Calculated properties

1. Zr8CN2 (space group C2/m): PBEsol formation energy -0.86 eV per atom
2. Sr2Mg2AgAu3Zn2 (space group C2, No. 5): PBEsol formation energy -0.44 eV per atom
3. In2Ga4P5As (space group P3m1, No. 156): r2SCAN+rVV10 formation energy -0.41 eV per atom
4. MgCd3SeTe3 (space group P3m1, No. 156): SevenNet-0 (machine-learned potential) formation energy -0.62 eV per atom
5. Co2BiO6 (space group P-31m, No. 162): r2SCAN formation energy -1.11 eV per atom
6. Sc4IrCuAuIn (space group P2/m, No. 10): SevenNet-l3i5 (machine-learned potential) formation energy -0.64 eV per atom
7. Sc2STe2 (space group Cm, No. 8): LDA formation energy -1.39 eV per atom
8. Co2Pt2Cu3 (space group R3m, No. 160): r2SCAN formation energy 0.02 eV per atom
9. chalcopyrite CdSnP2: PBEsol formation energy -0.09 eV per atom [measured: formation enthalpy -89.8 kJ/mol]
10. Ag3Zn6Ga2BO12 (space group I222): GAM (remark: doubtful: it includes the strain energy of another functional's geometry) formation energy -1.18 eV per atom
11. La2YAg6Al6 (space group Fmmm, No. 69): PET-OMat-S (machine-learned potential) formation energy -0.33 eV per atom
12. FeCoRu2Ga4 (space group I4mm, No. 107): BEEF-vdW (remark: doubtful: it includes the strain energy of another functional's geometry) formation energy -0.20 eV per atom